Relaxed structures from a DFT study of Ge on C's site next to Mg on C's site in C (Fd-3m)

They can include metastable forms and reference structures, such as a clean host or a free molecule. Learned potentials proposed many of the starting structures, and made any amorphous part.

A periodic cell (C254GeMg, charge +1, net moment 1 μB), relaxed in HSE06:
256
Lattice="-7.0907 7.0907 7.0907 7.0907 -7.0907 7.0907 7.0907 7.0907 -7.0907" pbc="T T T"
C 7.091 7.088 -7.082
C 6.203 6.198 -6.197
C 7.095 5.313 -5.314
C 5.318 7.09 -5.314
C 4.433 6.204 -4.431
C 7.088 3.544 -3.545
C 5.319 5.316 -3.549
C 3.551 7.097 -3.547
C 2.665 2.666 -2.66
C 4.433 4.427 -2.667
C 7.968 4.434 -2.656
C 2.67 6.215 -2.663
C 6.204 6.203 -2.665
C 4.434 7.979 -2.664
C 2.66 9.75 -2.659
C 9.697 2.676 -2.609
C 3.545 1.773 -1.774
C 7.082 1.772 -1.771
C 5.317 3.538 -1.782
C 1.788 3.564 -1.772
C 3.55 5.314 -1.786
C 7.086 5.316 -1.779
C 5.318 7.087 -1.784
C 3.545 8.863 -1.778
C 1.776 10.634 -1.769
C 10.567 1.782 -1.726
C 8.828 3.551 -1.744
C 2.661 0.888 -0.883
C 6.199 0.888 -0.888
C 0.916 2.692 -0.852
C 4.431 2.657 -0.889
C 7.956 2.658 -0.871
C 2.667 4.436 -0.888
C 6.2 4.417 -0.901
C 0.888 6.216 -0.884
C 4.431 6.186 -0.912
C 2.656 7.973 -0.899
C 6.207 7.972 -0.902
C 9.704 0.878 -0.843
C 13.282 0.897 -0.84
C 3.547 -0.002 0.002
C 7.085 0.007 0
C 10.617 -0.005 0.024
C 1.785 1.777 0.014
C 5.314 1.772 -0.001
C 8.839 1.776 0.022
C 3.546 3.543 -0.002
C 7.079 3.539 0.002
C 0 3.566 0.021
C 1.77 5.316 -0.002
C 5.317 5.292 -0.03
C 3.538 7.059 -0.042
C 7.097 7.081 -0.024
C 1.768 8.859 -0.007
C 5.319 8.86 -0.023
C 0.004 10.632 0.005
C 6.205 6.16 0.835
C 4.412 7.921 0.823
C 6.208 -0.872 0.882
C 9.743 -0.888 0.899
C 0.889 0.888 0.891
C 4.43 0.887 0.886
C 7.966 0.89 0.898
C 11.515 0.886 0.898
C -0.887 2.667 0.897
C 2.665 2.659 0.892
C 6.197 2.656 0.888
C 9.745 2.66 0.894
C 0.885 4.437 0.896
C 4.431 4.423 0.879
C 7.976 4.422 0.881
C -0.891 6.219 0.901
C 2.651 6.193 0.877
C 0.877 7.974 0.884
C -0.886 9.749 0.889
C 2.664 9.727 0.887
C 0.895 11.516 0.892
C 5.318 7.035 1.684
C 3.483 8.72 1.699
C 3.558 -1.781 1.784
C 10.637 -1.774 1.777
C 7.121 -1.73 1.764
C 1.776 -0.003 1.775
C 5.318 0.006 1.772
C 8.866 0.012 1.779
C -0.001 1.773 1.776
C 3.547 1.772 1.774
C 7.084 1.774 1.778
C 10.633 1.777 1.779
C -1.777 3.548 1.779
C 1.771 3.543 1.774
C 5.314 3.539 1.769
C 8.862 3.543 1.775
C -0.012 5.316 1.779
C 3.538 5.308 1.764
C 7.091 5.297 1.752
C -1.774 7.099 1.78
C 1.737 7.061 1.767
C -0.002 8.863 1.774
C -1.772 10.632 1.777
C 1.787 10.623 1.785
C 6.252 7.906 2.406
C 6.257 -2.596 2.641
C 4.427 6.19 2.646
C 8.007 6.17 2.626
C 2.607 7.926 2.642
C 2.664 -2.66 2.682
C 9.754 -2.655 2.659
C 0.885 -0.885 2.661
C 4.434 -0.879 2.661
C 7.993 -0.862 2.66
C -0.887 0.886 2.66
C 2.66 0.887 2.658
C 6.202 0.891 2.661
C 9.752 0.893 2.662
C -2.659 2.659 2.661
C 0.885 2.657 2.659
C 4.431 2.656 2.658
C 7.976 2.659 2.66
C -0.893 4.43 2.662
C 2.654 4.424 2.658
C 6.204 4.42 2.651
C -2.66 6.207 2.661
C 0.865 6.189 2.659
C -0.89 7.98 2.662
C -2.659 9.749 2.66
C 0.884 9.747 2.662
C -0.886 11.52 2.659
C 7.132 -3.464 3.545
C 1.768 -1.766 3.55
C 5.319 -1.75 3.548
C 8.884 -1.747 3.545
C -0.001 0 3.542
C 3.545 0.005 3.546
C 7.093 0.011 3.546
C -1.773 1.772 3.544
C 1.772 1.771 3.542
C 5.318 1.774 3.545
C 8.863 1.776 3.547
C -3.544 3.543 3.546
C -0.007 3.54 3.543
C 3.543 3.539 3.541
C 7.09 3.542 3.545
C -1.777 5.319 3.546
C 1.749 5.295 3.542
C 5.306 5.299 3.534
C 8.875 5.304 3.541
C 3.476 7.044 3.536
C 7.143 7.032 3.463
C -3.545 7.092 3.545
C -0.009 7.088 3.546
C -1.774 8.863 3.546
C 1.759 8.861 3.548
C -3.542 10.637 3.542
C 3.483 -3.472 3.688
Mg 5.924 8.24 4.168
C 8.012 -2.614 4.434
C 2.656 -0.874 4.436
C 6.207 -0.871 4.436
C 0.886 0.887 4.426
C 4.434 0.891 4.43
C 7.977 0.892 4.431
C -0.889 2.657 4.427
C 2.661 2.656 4.425
C 6.204 2.658 4.432
C -2.66 4.432 4.431
C 0.875 4.42 4.428
C 4.424 4.42 4.432
C 7.98 4.426 4.43
C -4.43 6.201 4.429
C -0.892 6.206 4.43
C 2.614 6.16 4.439
C 6.192 6.158 4.421
C -2.661 7.978 4.431
C 0.874 7.974 4.435
C -0.89 9.746 4.429
C 6.252 -4.179 4.503
C 4.412 -2.596 4.488
C 4.158 7.848 4.56
C 3.538 -1.731 5.35
C 7.097 -1.749 5.327
C 1.773 0.006 5.312
C 5.318 0.011 5.322
C 8.863 0.006 5.312
C 0.002 1.772 5.307
C 3.551 1.774 5.311
C 7.09 1.775 5.318
C -1.773 3.546 5.312
C 1.775 3.539 5.305
C 5.318 3.541 5.319
C -3.544 5.316 5.32
C -0.006 5.318 5.311
C 3.527 5.294 5.323
C 7.091 5.309 5.321
C -5.315 7.09 5.319
C -1.776 7.093 5.316
C 1.751 7.083 5.326
C 7.143 -5.235 5.377
C 5.318 -3.456 5.374
C 5.238 7.02 5.388
C 4.427 -4.419 6.218
C 2.651 -2.649 6.216
C 6.205 -2.608 6.249
C 0.888 -0.889 6.192
C 4.431 -0.861 6.223
C 2.67 0.89 6.193
C 6.204 0.892 6.205
C -2.657 2.657 6.197
C 0.902 2.658 6.18
C 4.433 2.658 6.204
C 7.976 2.657 6.203
C -4.427 4.427 6.211
C -0.883 4.436 6.19
C 2.652 4.419 6.206
C 6.203 4.424 6.21
C -2.658 6.208 6.2
C 0.874 6.201 6.207
C 4.396 6.159 6.25
C 7.975 6.205 6.203
C 0.03 3.554 7.048
C 5.306 -5.306 7.11
C 3.538 -3.537 7.101
C 1.77 -1.77 7.092
C 5.317 -1.743 7.117
C 3.55 0.013 7.095
C 7.086 0.007 7.093
C 1.793 1.773 7.065
C 5.319 1.776 7.092
C -3.532 3.534 7.099
C 3.546 3.541 7.092
C -5.314 5.314 7.095
C -1.768 5.33 7.079
C 1.774 5.32 7.089
C 5.315 5.298 7.11
C 0.921 0.884 7.932
C -0.833 2.677 7.914
C 4.431 -2.651 7.986
C 2.667 -0.885 7.973
C 4.433 0.894 7.981
C 2.663 2.658 7.973
C -2.636 4.436 7.972
C 0.896 4.44 7.968
C 4.43 4.421 7.987
C -4.427 6.198 7.982
C 1.788 -0.001 8.845
C 0.041 1.773 8.782
C -1.624 3.632 8.776
C 3.546 -1.771 8.866
C 3.548 1.776 8.862
C 1.777 3.551 8.858
C 2.665 -2.665 9.75
C 2.665 0.887 9.743
C 0.887 2.666 9.742
Ge -2.424 2.466 9.943
C 1.783 1.784 10.624
C 0.921 0.899 11.51

A periodic cell (C254GeMg), relaxed in HSE06:
256
Lattice="-7.0907 7.0907 7.0907 7.0907 -7.0907 7.0907 7.0907 7.0907 -7.0907" pbc="T T T"
C 6.202 6.2 -6.2
C 7.094 5.315 -5.316
C 5.317 7.091 -5.316
C 4.433 6.206 -4.432
C 7.087 3.545 -3.545
C 5.319 5.318 -3.549
C 3.552 7.099 -3.546
C 2.667 2.666 -2.66
C 4.433 4.428 -2.667
C 7.965 4.435 -2.655
C 2.671 6.217 -2.664
C 6.203 6.204 -2.665
C 4.434 7.98 -2.663
C 2.66 9.75 -2.659
C 9.691 2.678 -2.604
C 3.547 1.773 -1.773
C 7.08 1.772 -1.77
C 5.316 3.538 -1.781
C 1.791 3.565 -1.771
C 3.551 5.315 -1.785
C 7.085 5.317 -1.779
C 5.318 7.088 -1.783
C 3.545 8.863 -1.776
C 1.775 10.634 -1.769
C 10.552 1.769 -1.722
C 8.824 3.551 -1.743
C 2.663 0.888 -0.882
C 6.198 0.887 -0.886
C 0.92 2.691 -0.852
C 4.431 2.657 -0.888
C 7.953 2.659 -0.869
C 2.668 4.437 -0.887
C 6.199 4.419 -0.899
C 0.888 6.216 -0.884
C 4.431 6.187 -0.91
C 2.655 7.973 -0.898
C 9.701 0.887 -0.845
C 0 -0.001 0.006
C 3.547 -0.004 0.004
C 7.084 0.005 0.001
C 10.615 -0.001 0.02
C 1.787 1.778 0.015
C 5.314 1.771 0
C 8.835 1.773 0.025
C 3.547 3.544 -0.001
C 7.077 3.539 0.003
C 0 3.565 0.02
C 1.77 5.317 -0.002
C 5.317 5.293 -0.028
C 3.539 7.061 -0.039
C 1.766 8.86 -0.006
C 0.003 10.634 0.004
C 6.203 6.163 0.839
C 4.412 7.922 0.829
C 6.208 -0.875 0.884
C 9.744 -0.885 0.896
C 0.89 0.888 0.891
C 4.431 0.886 0.888
C 7.963 0.891 0.9
C 11.514 0.887 0.895
C -0.888 2.666 0.895
C 2.665 2.659 0.894
C 6.196 2.657 0.89
C 9.743 2.66 0.893
C 0.885 4.437 0.896
C 4.43 4.425 0.88
C 7.975 4.422 0.881
C -0.892 6.217 0.9
C 2.65 6.193 0.878
C 0.874 7.973 0.884
C 2.663 9.723 0.891
C -0.887 9.75 0.888
C 0.894 11.516 0.893
C 5.321 7.04 1.689
C 3.478 8.721 1.706
C 3.558 -1.786 1.786
C 10.637 -1.772 1.775
C 7.12 -1.734 1.767
C 1.775 -0.004 1.775
C 5.317 0.003 1.773
C 8.866 0.013 1.779
C -0.001 1.773 1.775
C 3.547 1.772 1.776
C 7.082 1.774 1.78
C 10.633 1.777 1.778
C -1.777 3.548 1.778
C 1.771 3.544 1.775
C 5.313 3.54 1.771
C 8.862 3.543 1.775
C -0.013 5.315 1.779
C 3.539 5.311 1.767
C 7.091 5.299 1.753
C -1.774 7.099 1.78
C 1.733 7.061 1.767
C -0.004 8.863 1.773
C -1.773 10.633 1.776
C 1.785 10.623 1.786
C 6.258 -2.601 2.64
C 2.6 7.922 2.64
C 2.663 -2.663 2.686
C 9.756 -2.653 2.658
C 0.884 -0.885 2.661
C 4.434 -0.882 2.662
C 7.994 -0.863 2.659
C -0.887 0.887 2.659
C 2.66 0.886 2.659
C 6.201 0.89 2.662
C 9.752 0.894 2.661
C -2.66 2.659 2.661
C 0.884 2.657 2.659
C 4.431 2.657 2.659
C 7.975 2.659 2.661
C -0.895 4.428 2.661
C 2.652 4.425 2.658
C 6.203 4.423 2.652
C -2.66 6.206 2.661
C 0.862 6.187 2.659
C 4.423 6.198 2.651
C -0.891 7.98 2.662
C -2.658 9.75 2.659
C 0.882 9.747 2.662
C -0.887 11.521 2.659
C 7.14 -3.462 3.55
C 1.766 -1.767 3.549
C 5.32 -1.755 3.548
C 8.887 -1.745 3.545
C -0.001 0 3.542
C 3.545 0.003 3.546
C 7.093 0.01 3.546
C -1.773 1.772 3.544
C 1.772 1.771 3.542
C 5.318 1.774 3.546
C 8.863 1.776 3.547
C -3.543 3.543 3.546
C -0.009 3.538 3.544
C 3.542 3.54 3.541
C 7.09 3.543 3.545
C -1.777 5.318 3.547
C 1.744 5.293 3.545
C 5.305 5.303 3.533
C 3.461 7.04 3.549
C -3.544 7.091 3.545
C -0.011 7.088 3.546
C -1.775 8.863 3.546
C 1.754 8.861 3.548
C -3.541 10.638 3.541
C 3.478 -3.479 3.688
C 8.018 -2.612 4.431
C 2.655 -0.875 4.436
C 6.207 -0.873 4.435
C 0.886 0.887 4.426
C 4.434 0.89 4.429
C 7.976 0.892 4.431
C -0.89 2.656 4.428
C 2.661 2.657 4.424
C 6.203 2.659 4.432
C -2.66 4.43 4.432
C 0.873 4.419 4.427
C 4.424 4.423 4.431
C 7.98 4.427 4.431
C -4.428 6.2 4.431
C -0.893 6.204 4.431
C 2.611 6.163 4.431
C 6.191 6.164 4.42
C -2.66 7.977 4.432
C 0.872 7.974 4.435
C -0.891 9.747 4.429
C 6.266 -4.181 4.495
C 4.412 -2.601 4.486
C 4.18 7.914 4.495
C 3.539 -1.734 5.348
C 7.098 -1.75 5.326
C 1.773 0.005 5.312
C 5.318 0.01 5.321
C 8.864 0.006 5.313
C 0.002 1.772 5.308
C 3.552 1.774 5.31
C 7.089 1.776 5.318
C -1.773 3.545 5.315
C 1.775 3.539 5.305
C 5.317 3.543 5.318
C -3.544 5.315 5.322
C -0.007 5.317 5.313
C 3.525 5.299 5.319
C 7.091 5.312 5.319
C -5.313 7.09 5.319
C -1.777 7.091 5.318
C 1.749 7.083 5.326
C 7.148 -5.23 5.376
C 5.321 -3.462 5.368
C 5.229 7.032 5.376
C 6.191 -6.192 6.245
C 4.423 -4.423 6.211
C 2.65 -2.65 6.216
C 6.203 -2.612 6.246
C 0.888 -0.889 6.193
C 4.431 -0.863 6.222
C -0.884 0.883 6.191
C 2.671 0.891 6.191
C 6.203 0.892 6.204
C -2.657 2.656 6.2
C 0.903 2.659 6.181
C 4.433 2.659 6.203
C 7.975 2.657 6.203
C -4.426 4.426 6.213
C -0.883 4.435 6.193
C 2.653 4.422 6.204
C 6.202 4.427 6.209
C -2.658 6.206 6.203
C 0.874 6.202 6.207
C 4.399 6.17 6.239
C 5.305 -5.306 7.105
C 3.539 -3.539 7.098
C 1.77 -1.771 7.092
C 5.317 -1.745 7.116
C 0.007 -0.008 7.068
C 3.551 0.013 7.094
C 7.085 0.006 7.092
C -1.771 1.77 7.073
C 1.797 1.773 7.063
C 5.319 1.776 7.091
C -3.533 3.532 7.104
C 3.546 3.543 7.09
C 0.029 3.551 7.052
C -5.314 5.314 7.095
C -1.77 5.324 7.085
C 1.773 5.32 7.089
C 5.312 5.303 7.105
C 0.927 0.887 7.93
C -0.832 2.678 7.919
C 4.43 -2.653 7.984
C 2.668 -0.885 7.972
C 4.433 0.894 7.98
C 2.665 2.66 7.971
C -2.633 4.427 7.981
C 0.897 4.44 7.968
C 4.431 4.425 7.984
C -4.426 6.196 7.983
C 1.791 -0.001 8.843
C 0.05 1.769 8.78
C -1.631 3.612 8.797
C 3.547 -1.772 8.865
C 3.55 1.777 8.861
C 1.779 3.551 8.857
C -0.824 0.823 9.499
C 2.665 -2.666 9.75
C 0.92 -0.921 9.718
C 2.667 0.887 9.743
C 0.892 2.667 9.741
Ge -2.428 2.427 9.982
C 0.058 -0.058 10.548
C 1.787 -1.787 10.631
C 1.787 1.785 10.624
Mg -1.151 1.15 11.258
C 0.926 0.899 11.51
C 0.884 -0.885 13.294

A periodic cell (C254GeMg, charge -1, net moment 1 μB), relaxed in r2SCAN:
256
Lattice="-7.1201 7.1201 7.1201 7.1201 -7.1201 7.1201 7.1201 7.1201 -7.1201" pbc="T T T"
C 6.227 6.227 -6.226
C 7.12 5.339 -5.338
C 5.339 7.121 -5.338
C 6.229 4.449 -4.45
C 4.452 6.231 -4.45
C 7.116 3.559 -3.56
C 5.341 5.339 -3.563
C 3.567 7.128 -3.56
C 2.678 2.676 -2.67
C 4.452 4.446 -2.677
C 7.998 4.453 -2.666
C 2.684 6.243 -2.675
C 6.228 6.23 -2.675
C 4.453 8.012 -2.673
C 2.671 9.79 -2.67
C 9.739 2.687 -2.621
C 3.561 1.78 -1.78
C 7.111 1.778 -1.777
C 1.801 3.578 -1.777
C 5.339 3.552 -1.788
C 8.865 3.561 -1.751
C 3.567 5.337 -1.791
C 7.115 5.338 -1.786
C 5.341 7.117 -1.789
C 3.56 8.9 -1.783
C 1.78 10.679 -1.779
C 10.609 1.765 -1.73
C 2.673 0.892 -0.887
C 6.225 0.891 -0.89
C 0.929 2.692 -0.851
C 4.45 2.667 -0.891
C 7.987 2.669 -0.872
C 6.224 4.435 -0.903
C 2.679 4.454 -0.89
C 0.892 6.24 -0.887
C 4.45 6.212 -0.912
C 2.666 8.006 -0.901
C 9.741 0.895 -0.845
C 3.561 -0.001 0.001
C 7.113 0.004 0.003
C 10.661 -0.003 0.022
C 1.799 1.786 0.02
C 5.336 1.778 0.001
C 8.87 1.778 0.028
C 0.003 3.578 0.022
C 3.563 3.558 0.001
C 7.108 3.552 0.003
C 1.779 5.339 0
C 5.341 5.312 -0.029
C 3.559 7.091 -0.034
C 1.764 8.899 -0.015
C 0 10.679 0.001
C 6.225 6.185 0.842
C 4.432 7.961 0.84
C 2.673 -0.894 0.894
C 6.233 -0.879 0.887
C 9.786 -0.89 0.9
C 0.893 0.892 0.894
C 4.449 0.89 0.891
C 7.996 0.895 0.905
C 11.563 0.89 0.899
C -0.891 2.676 0.899
C 2.679 2.668 0.9
C 6.222 2.668 0.894
C 9.784 2.67 0.898
C 4.449 4.442 0.885
C 8.009 4.44 0.887
C 0.889 4.454 0.9
C -0.896 6.243 0.905
C 2.663 6.219 0.884
C 0.878 8.006 0.887
C -0.891 9.79 0.891
C 2.657 9.764 0.878
C 0.894 11.567 0.894
C 5.355 7.07 1.709
C 3.468 8.77 1.688
C 3.568 -1.785 1.789
C 10.682 -1.781 1.784
C 7.148 -1.746 1.78
C 1.78 -0.001 1.782
C 5.34 0.003 1.781
C 8.902 0.011 1.788
C -0.001 1.78 1.782
C 3.564 1.78 1.785
C 7.111 1.78 1.788
C 10.678 1.783 1.786
C -1.784 3.561 1.786
C 1.78 3.558 1.784
C 5.336 3.555 1.779
C 8.9 3.556 1.783
C -0.012 5.337 1.788
C 3.556 5.332 1.776
C 7.123 5.318 1.762
C -1.781 7.128 1.788
C 1.745 7.091 1.78
C -0.004 8.9 1.781
C -1.78 10.676 1.785
C 1.784 10.671 1.789
C 2.657 -2.657 2.696
C 9.797 -2.665 2.67
C 6.278 -2.62 2.653
C 0.882 -0.883 2.673
C 4.452 -0.886 2.673
C 8.028 -0.868 2.671
C -0.892 0.891 2.671
C 2.671 0.89 2.67
C 6.227 0.894 2.674
C 9.793 0.897 2.673
C -2.67 2.669 2.673
C 0.888 2.667 2.67
C 4.45 2.668 2.671
C 8.008 2.67 2.673
C -0.898 4.446 2.673
C 2.664 4.442 2.67
C 6.229 4.441 2.664
C -2.67 6.231 2.673
C 0.867 6.212 2.671
C 4.443 6.222 2.664
C -0.894 8.012 2.674
C 2.619 7.961 2.653
C -2.668 9.789 2.671
C 0.885 9.788 2.673
C 7.169 -3.489 3.575
C 1.764 -1.765 3.561
C 5.342 -1.765 3.563
C 8.927 -1.751 3.562
C -0.004 0.003 3.557
C 3.56 0.003 3.56
C 7.122 0.009 3.562
C -1.78 1.78 3.559
C 1.78 1.778 3.557
C 5.34 1.781 3.56
C 8.9 1.783 3.562
C -3.556 3.555 3.561
C -0.009 3.552 3.56
C 3.558 3.555 3.557
C 7.119 3.558 3.56
C -1.784 5.339 3.562
C 1.75 5.312 3.562
C 5.33 5.328 3.55
C -3.559 7.12 3.56
C -0.009 7.117 3.562
C 3.489 7.07 3.575
C -1.782 8.9 3.56
C 1.764 8.898 3.563
C -3.555 10.681 3.557
C 3.468 -3.468 3.69
C 8.055 -2.622 4.445
C 0.889 0.891 4.445
C 4.453 0.894 4.448
C 8.009 0.895 4.449
C -0.893 2.666 4.447
C 2.673 2.668 4.443
C 6.228 2.67 4.449
C 0.876 4.435 4.445
C 4.443 4.441 4.45
C 8.013 4.446 4.448
C -4.447 6.227 4.448
C -0.895 6.23 4.449
C 2.621 6.185 4.445
C 6.216 6.201 4.437
C -2.67 8.011 4.449
C -0.894 9.786 4.448
C 4.432 -2.62 4.499
C 2.666 -0.879 4.454
C 6.233 -0.878 4.454
C -2.671 4.449 4.45
C 0.878 8.006 4.454
C 6.363 -4.197 4.584
C 4.197 7.877 4.583
C 7.128 -1.758 5.349
C 1.782 0.004 5.334
C 5.341 0.009 5.343
C 8.902 0.006 5.336
C 0.002 1.778 5.331
C 3.567 1.78 5.332
C 7.116 1.783 5.337
C -1.781 3.559 5.337
C 1.782 3.552 5.329
C 5.339 3.558 5.34
C -3.559 5.339 5.341
C -0.007 5.338 5.336
C 3.541 5.318 5.343
C 7.117 5.339 5.338
C -1.784 7.123 5.337
C 1.757 7.111 5.349
C 7.175 -5.249 5.396
C 5.354 -3.489 5.39
C 3.559 -1.746 5.369
C 5.248 7.064 5.396
C 4.443 -4.444 6.238
C 2.663 -2.664 6.242
C 0.892 -0.893 6.22
C 4.45 -0.868 6.248
C -0.887 0.886 6.219
C 2.684 0.895 6.217
C 6.228 0.895 6.23
C -2.668 2.668 6.226
C 0.907 2.669 6.208
C 4.452 2.67 6.229
C 8.002 2.667 6.223
C -4.447 4.447 6.234
C 2.666 4.44 6.23
C 6.227 4.446 6.234
C -0.887 4.453 6.219
C -2.668 6.237 6.223
C 0.879 6.227 6.233
C 6.216 -6.217 6.259
C 6.225 -2.622 6.275
C 4.428 6.191 6.269
C 7.117 -7.118 7.121
C 5.33 -5.33 7.132
C 3.556 -3.556 7.128
C 1.779 -1.78 7.121
C 5.341 -1.751 7.148
C 0.008 -0.009 7.098
C 3.567 0.011 7.123
C 7.115 0.006 7.123
C -1.778 1.777 7.105
C 1.807 1.778 7.091
C 5.341 1.783 7.121
C -3.552 3.551 7.125
C 0.028 3.561 7.086
C 3.562 3.556 7.121
C -5.339 5.338 7.122
C 1.781 5.34 7.12
C 5.334 5.321 7.14
C -1.78 5.355 7.105
C 4.449 -2.665 8.018
C 2.679 -0.89 8.007
C 0.935 0.895 7.962
C 4.452 0.897 8.014
C -0.842 2.687 7.96
C 2.677 2.67 8.005
C 4.451 4.44 8.02
C -2.645 4.463 7.998
C 0.901 4.456 8.004
C 0.049 1.765 8.829
C -1.65 3.652 8.808
C 3.563 -1.781 8.903
C 1.801 -0.003 8.882
C 3.565 1.783 8.899
C 1.787 3.564 8.896
C -0.757 0.757 9.537
C 2.679 -2.68 9.792
C 0.929 -0.929 9.769
C 2.678 0.89 9.784
C 0.897 2.676 9.784
Ge -2.511 2.511 9.95
C 0.055 -0.056 10.589
C 1.799 -1.8 10.674
C 1.792 1.79 10.671
Mg -1.241 1.24 11.22
C 0.918 0.903 11.557
C 1.78 0.002 12.458
C 0.886 -0.886 13.346
